Simulation summary

ordered In$_{0.5}$Ga$_{0.5}$Te$_{0.75}$Se$_{0.25}$, sheet by LDA (remark: doubtful: it includes the strain energy of another functional's geometry) → E$_{mix}$ (reference: InGaSe$_2$ and InGaTe$_2$ sheets of the same type) -2.939 meV atom⁻¹
zinc-blende GaSb (F-43m) by LDA → incompressibility 55 GPa; vs experiment: bulk modulus = 55 GPa (cubic)
LuSi$_2$NbO$_8$ (I$\bar{4}$m2, no. 119), B on the Si site (site 2 of 2), 1/6 substitution by revPBE → net spin magnetic moment per cell 1 μ_B, highest spin magnetic moment among all atomic sites 0.145 μ_B
Ta2VC3 (Immm), (010) surface, 6.5 Å film by GGA-PBE → workfunction 3.82 eV
ordered Ta$_{0.6}$Nb$_{0.4}$ (C2/m, no. 12), (001) surface plane, film thickness 15.4 Å by GGA-PBE (remark: doubtful: it includes the strain energy of another functional's geometry) → γ$_{surf}$ 2.30 J/m²
CuPt-ordered GaP$_{0.5}$As$_{0.5}$ by WC → calculated energy band gap 0.85 eV; vs experiment: GaP0.5As0.5 (alloy, F-43m): band gap = 2.05 eV
In$_2$GaP$_2$Sb (P3m1, no. 156), neutral In vacancy (next to 1 P and 3 Sb), supercell of 24 atoms by PBEsol+D3(BJ) (remark: doubtful) → net spin magnetic moment per cell 0.991 μ_B
Al$_4$B$_4$AsP$_5$Sb$_2$ (P1, no. 1) by GGA-PBEsol → V/N 17.4 Å3/atom
LuScSi2O7 (C2) by HSEsol → calculated widest band gap in the vicinity of the Fermi level 6.540 eV, calculated energy separation between the highest filled and lowest empty states 6.540 eV
CuAg7Cd4 (P-3m1) by GGA-PBE → density of states within about 0.4 eV of the Fermi energy 0.341 states/eV per atom
Si$_5$P$_6$O$_{25}$ (R$\bar{3}$, no. 148), neutral O vacancy (site 3 of 5), supercell size: 36 atoms, reference: pure elements by r²SCAN (remark: doubtful: it includes the strain energy of another functional's geometry) → defect formation energy 5.51 eV
NiCu$_3$ (R$\bar{3}$m, no. 166), (11$\bar{2}$0) surface plane, film thickness 5.0 Å by r²SCAN → calculated energy band gap 0.00 eV; vs experiment: bulk Cu0.75Ni0.25 (alloy, Fm-3m): band gap = 0 eV (metallic, no gap)
NiAg$_2$Al$_3$ (P4/mmm, no. 123) by PET-OMat-S (machine-learned potential) → incompressibility 103 GPa
Ta$_2$NbC$_3$ (P$\bar{3}$m1, no. 164), (10$\bar{1}$0) surface plane, film thickness 5.4 Å by LDA → density of states within about 0.2 eV of the Fermi energy 0.368 states/eV per atom
ordered In$_{0.25}$Al$_{0.75}$As$_{0.25}$Sb$_{0.75}$ (R3m, no. 160), Hg on the In site, 1/4 substitution by r²SCAN → substitution energy 0.82 eV
PdTe2 (Pa-3), neutral Te vacancy, 24-atom cell, Te-rich by GGA-PBEsol (remark: doubtful) → defect formation energy 1.76 eV
TiTaTe4 (P-3m1) by vdW-DF-C09 → density of states within about 0.4 eV of the Fermi energy 0.538 states/eV per atom
β-Li$_3$Sb, (110) surface plane, film thickness 18.5 Å by optB88-vdW (remark: doubtful: it includes the strain energy of another functional's geometry) → γ$_{surf}$ 0.65 J/m²
clausthalite (PbSe), (110) surface plane, film thickness 11.0 Å by GGA-PBE → ionization potential 4.48 eV
Ag3Cl2Br (Immm), (100) surface, 8.0 Å film by GGA-PBE → mean nearest-neighbor separation 2.664 Å, film thickness measured between the outermost atomic centers 6.329 Å, separation of the closest pair of atoms 2.627 Å
ordered GaSe$_{0.75}$S$_{0.25}$ (Cm, no. 8), sheet, number of layers: 2 by LDA → cleaving energy 0.15 J/m²
MgZnSe2 (P3m1), (11-20) surface, 8.3 Å film by revPBE+D3 → electron affinity χ 3.56 eV
ordered Hf$_{0.4}$Zr$_{0.2}$Ti$_{0.4}$N (Imm2, no. 44), (010) surface plane, film thickness 6.6 Å by LDA → calculated energy band gap 0.00 eV
anti-CdI2-type Ta$_2$C, (10$\bar{1}$0) surface plane, film thickness 13.4 Å by r²SCAN → workfunction 3.69 eV